Calculated properties

CaYIr(110) surface (F4̄3m, No. 216), thickness t = 7.1 Å by DFT (PBEsol) => surface energy per unit area 1.01 J m-2